compound; space group; system; method; result
Ta2W2Re; I4mm; -; HSE06; cell volume per atom 16.3 Å3/atom
orthorhombic Mo2WTaAs4; #38; -; PET-OMat-S (machine-learned potential); bulk modulus K 184 GPa
rhombohedral Al2GaScO6; #160; -; N12; "mean electronic dielectric constant ε∞ 3.752; n_avg (long-wavelength limit, mean over directions) 1.937; ne − no -0.071"
rhombohedral Zn2CdBe2S5; #160; +3% biaxial strain in the (11-20) plane; HSE06; cell volume per atom 19.3 Å3/atom
In4Al2AsSb5; P3m1; +1% biaxial strain in the (0001) plane; PET-OMat-S (machine-learned potential); cell volume per atom 33.7 Å3/atom
monoclinic Pd5Ta; #10; -; HSE06; cell volume per atom 15.1 Å3/atom
Cs2RbTlF4; P2/m; -; PET-MAD-S 1.6+D3(BJ) (machine-learned potential); lowest ω_opt(Γ) (< 0 if imaginary) -38.61 cm⁻¹
cubic Zn3V; #221; -; PET-OMAD-S (machine-learned potential); "longitudinal acoustic velocity (polycrystalline average) 5.379 km/s; aggregate shear-wave velocity VS 2.978 km/s; θD^el 417.1 K"